At the r²SCAN ΔSCF on r²SCAN+rVV10 geometries level, a C atom (in C5CrO5; bonded to O and Cr; C-O 1.15 Å, C-Cr 1.89 Å; one of 4 alike) of the adsorbed product of the step Cr(CO)6 → Cr(CO)5* + CO on α-cristobalite SiO2(101) with 4.9 Q³ silanols/nm² (at a coverage of 0.61/nm²) (remark: not checked against measurements; the product may have lower forms) shows an initial-state term of the C 1s core-level binding-energy shift relative to C with O and Cr neighbours in gaseous Cr(CO)6 of -0.49 eV.